Computed values

Crystal & Case & Functional & Remark & Arrhenius parameter Ea for the rate constant from the adsorbed state at 250 °C [eV] & log10 k_fwd (k_fwd in s⁻¹, adsorbed reactant) at 250 °C & log10 of the rate constant of the reverse reaction in s⁻¹ at 250 °C & log10 of the forward rate per site in s⁻¹ at 250 °C, ignoring the reverse reaction \\
\hline
amorphous SiO2 with 4.1 OH per 100 Å² of surface & reaction Si(nBu)(OH)3 → C4H11O3Si* + H* (by O-H scission, opening one of the surface's Si-O bonds; Si(nBu)(OH)3 = butyltrihydroxysilane), 1.45 nm² surface unit cell, gas-phase pressure of 10 Pa & transition-state theory on rev-vdW-DF2//r2SCAN+rVV10 & this method missed its lab check on sticking probabilities; one patch of a glass that a learned potential made; the slab has a lower form & 0.93 & 4.4 & 2.5 & 0.1 \\